First-principles data

We ran PBEsol on HSE06 geometries on Sb at the Y position (Sb_Y) in bixbyite yttrium sesquioxide (charge +1, spin 1/2, on the Y site with 6 O at a mean 2.28 Å, about C3 symmetry, nucleus: Y with 6 O at 2.24 to 2.32 Å, 4.02 Å from the atom with the most spin, mean of 3 alike) (remark: this charge is never the stable one) and found that its atomic spin population (Voronoi partitioning) is 0.005 electrons.
We ran DD-PBE0 on HSE06 geometries on Cl at the C position paired with the F interstitial (Cl_C–F_i) in 4H-carborundum in P6_3mc (4H polytype, charge -1, spin 1/2, on the hexagonal site of C, about C1 symmetry, nucleus: Si with 4 C at 1.88 to 1.90 Å and 1 Si at 2.64 Å, 2.64 Å from the atom with the most spin) and found that its atomic spin population (Voronoi partitioning) is 0.053 electrons.
We ran DD-PBE0 on HSE06 geometries on Mo on Sn's site in rutile SnO2 in P42/mnm (charge +1, spin 1/2, about D2h symmetry, nucleus: Sn with 6 O at 2.05 to 2.10 Å, 3.21 Å from the atom with the most spin, mean of 2 alike) and found that its atomic spin population (Voronoi partitioning) is 0.018 electrons.
We ran HSE06 on La at the Zr position paired with an O vacancy defect (La_Zr–Vac_O) in zircon (ZrSiO4) (charge -2, spin 1/2, about Cs symmetry, nucleus: Zr with 7 O at 2.13 to 2.32 Å, with the most spin) and found that its atomic spin population (Voronoi partitioning) is 0.524 electrons, its l = 0 projected spin population in the atom's PAW sphere is 0.055 electrons, its l = 1 component of the spin population in the atom's PAW sphere is 0.003 electrons and its d-projected spin magnetization within the atom's PAW sphere is 0.362 electrons.
When Zn on Si's site next to interstitial Li in diamond cubic Si in Fd-3m (charge 0, spin 1/2, about C1 symmetry, nucleus: Si with 3 Si at 2.33 to 2.37 Å, 1 Zn at 2.50 Å and 1 Li at 2.68 Å, with the most spin) is calculated with PBEsol on HSE06 geometries (remark: probably depends on the cell's size), the atomic spin population (Voronoi partitioning) is 0.109 electrons.
We ran HSE06 on Mg at the Al position paired with an Al vacancy defect (Mg_Al–Vac_Al) in wurtzite aluminium nitride in P6_3mc (charge -1, spin 3/2, about Cs symmetry, nucleus: Mg with 4 N at 2.00 to 2.03 Å, part of the defect, 2.02 Å from the atom with the most spin) and found that its atomic spin population (Voronoi partitioning) is 0.004 electrons, its l = 0 projected spin population in the atom's PAW sphere is -0.001 electrons and its d-projected spin magnetization within the atom's PAW sphere is 0.002 electrons.
We ran PBEsol on HSE06 geometries on Si on the N site paired with Ti at the Si position (Si_N–Ti_Si) in beta-trisilicon tetranitride (charge +2, spin 3/2, on the N site with 3 Si at a mean 1.74 Å, about Cs symmetry, nucleus: Si with 3 N at 1.73 to 1.76 Å, 2.56 Å from the atom with the most spin, mean of 2 alike) (remark: the ground state is unsure) and found that its atomic spin population (Voronoi partitioning) is 0.170 electrons.
When C at the As position paired with an As vacancy defect (C_As–Vac_As) in zincblende gallium monoarsenide (charge +1, spin 1/2, about Cs symmetry, nucleus: Ga with 1 C at 1.98 Å and 2 As at 2.46 Å, 4.74 Å from the atom with the most spin) is calculated with PBEsol on HSE06 geometries (remark: this charge is never the stable one), the atomic spin population (Voronoi partitioning) is 0.039 electrons.
We ran r2SCAN on HSE06 geometries on Mn at the Ga position paired with Sc at the Ga position (Mn_Ga–Sc_Ga) in wurtzite gallium mononitride in P6_3mc (charge +1, spin 3/2, about Cs symmetry, nucleus: Mn with 4 N at 1.85 to 1.96 Å, part of the defect and with the most spin) and found that its atomic spin population (Voronoi partitioning) is 2.851 electrons.
We ran r2SCAN on HSE06 geometries on F at the O position paired with Nb at the Hf position (F_O–Nb_Hf) in monoclinic hafnium(IV) oxide in P2_1/c (charge -1, spin 1/2, on the O site with 3 Hf at a mean 2.08 Å, about C1 symmetry, nucleus: Hf with 7 O at 2.01 to 2.29 Å, 4.01 Å from the atom with the most spin) (remark: this charge is never the stable one) and found that its atomic spin population (Voronoi partitioning) is 0.005 electrons.
When Cl at the O position paired with Nb at the Zr position (Cl_O–Nb_Zr) in monoclinic zirconium(IV) oxide in P2_1/c (charge +1, spin 1/2, on the O site with 3 Zr at a mean 2.09 Å, about C1 symmetry, nucleus: Cl with 1 Nb at 2.37 Å, 2 Zr at 2.45 to 2.62 Å and 3 O at 2.63 to 2.70 Å, part of the defect, 2.37 Å from the atom with the most spin) is calculated with HSE06, the atomic spin population (Voronoi partitioning) is 0.023 electrons, the l = 0 projected spin population in the atom's PAW sphere is -0.001 electrons, the l = 1 component of the spin population in the atom's PAW sphere is -0.003 electrons and the d-projected spin magnetization within the atom's PAW sphere is 0.006 electrons.
When Fe at the Si position (Fe_Si) in zincblende Si0.5Ge0.5 (an ordered alloy, charge -2, spin 2, about Td symmetry, nucleus: Ge with 3 Si at 2.38 to 2.39 Å and 1 Fe at 2.43 Å, 2.43 Å from the atom with the most spin, mean of 4 alike) is calculated with DD-PBE0 on HSE06 geometries, the atomic spin population (Voronoi partitioning) is 0.113 electrons.